First-principles data

formula; case; functional; remark; S–T gap E_singlet − E_triplet (without ZPVE) [eV]
gaseous Ru(O)H⁺; triplet, cation of: hydridooxoruthenium; r2SCAN-D4//ωB97X-D3(BJ); "the singlet is spin-contaminated, so the true gap may differ much; a ground state's spin is unsure"; 0.16